Formula; Space group; System; Functional; Remark; Result
baddeleyite-type HfO2; -; Sr_Hf-V_O associate, on the O site with 3 Hf neighbours at a mean 2.08 Å, net spin 0 μB at charge +2 and 1 μB at charge +1, in a metastable form at charge +2; r²SCAN; "may be a broken-symmetry spin state; one charge is never the lowest (negative U); one charge would lose its carrier to a band; the host itself traps this carrier about as well; this method missed its lab check"; "double donor level (2+/+) above Ev -0.18 eV; double donor level (2+/+) below Ec 4.76 eV"
zinc-blende GaAs; F-43m; O on As's site next to Sn on Ga's site, charge +1, spin 1/2, about C3v symmetry, nucleus: O with 3 Ga at 2.02 to 2.03 Å, part of the defect, 2.97 Å from the atom with the most spin; r2SCAN on HSE06 geometries; "this charge is never the stable one; in a test radical the isotropic part was over 25% off the all-electron value"; "isotropic hyperfine interaction with the oxygen-17 nucleus -83.3 MHz; ¹⁷O anisotropic HFCC A_aniso (A∥ = A_iso + 2A_aniso) -11.2 MHz"
beta-Si3N4; -; C_N-Si_N associate, in its lowest form at each charge; HSE; "the pair may not be bound; not checked against measurements"; "relaxation volume in charge state -2 with the Fermi level at the valence band maximum 15.7 Å^3; relaxation volume at charge -2, Fermi level at the bottom of the conduction band 11.2 Å^3; rate of change of the formation energy with equibiaxial tensile strain in (001), charge -2, Fermi level at the top of the valence band -312 meV/%; dE_f/dε for uniaxial stress ∥ [100] (ε > 0 in tension, q = -2, EF = E_VBM, min. over orientations) -252 meV/%; upper limit over orientations of the formation energy vs. tensile strain slope, uniaxial stress along [100], charge -2, Fermi energy at the valence band edge 138 meV/%"
an O vacancy with added H and F near the interface of amorphous HfO2 on amorphous SiO2; -; 1.2 Å into the amorphous HfO2 from interface 1; HISS; "one site in one model; a nearby site is lower; a lower state of another sort isn't counted; a lower structure may be missing; not checked against measurements"; "passivation energy relative to H2 and F2 molecular reservoirs (negative = exothermic), EF at midgap of amorphous HfO2 -5.29 eV; passivation ΔE (exothermic negative) for reaction with HF, Fermi level at gap center of a-HfO2 -2.25 eV"
gas-phase abstraction channel Ni(tmeda)Cl2 + Cl → Ni(CH3N(CH3)CH2CHN(CH3)CH3)Cl2 + HCl; -; tmeda: tetramethylethylenediamine; ωB97X-D3(BJ); spin-contaminated; "reaction entropy ΔSr (298 K, 1 bar) 39.8 J/(mol K); ΔZPE_rxn -18.6 kJ/mol"
hydroxylated α-Al2O3(0001) slab carrying 15.3 bridging OH groups per square nanometre; -; "reaction O-AlMeCl* + O → O-AlCl(CH2)* + OH (hydrogen abstraction by a radical; following O-H* + AlMe2Cl → O-AlMeCl* + CH4; the grafted Al is bonded to one O and two OH of the surface), 1.37 nm² cell"; transition-state theory on RPBE//r2SCAN+rVV10; not checked against measurements; "log10(k/s⁻¹) from the adsorbed state at 100 °C 11.1; log10(k/s⁻¹) from the adsorbed state at 200 °C 11.5; log10(k/s⁻¹) from the adsorbed state at 300 °C 11.7; log10(k/s⁻¹) from the adsorbed state at 400 °C 11.9"
reaction Ru(acac)2(CO)2* → Ru(CH3C(O)CC(CH3)O)(acac)(CO)2* + H* on Al-terminated RuAl(100); -; acac: acetylacetonate; r2SCAN+rVV10//rev-vdW-DF2; "this method puts whole depositions too far uphill; a bond is so stretched that an adsorbate may be little more than its pieces"; reaction energy with each species adsorbed separately -0.21 eV
CH3C(CH3)NCCHN on Co/Si-terminated CoSi2(110); -; -; r2SCAN+rVV10//rev-vdW-DF2; the same calculation in rev-vdW-DF2 missed its lab check; reaction energy to form it from the gases CH4, NH3 and H2 5.45 eV